At the PBEsol level, AcLa [P4/mmm] (remark: doubtful: the cell and its end members may not have kept one structure) shows a ΔH_mix from the Fm-3m end members Ac and La of 9.019 meV/atom.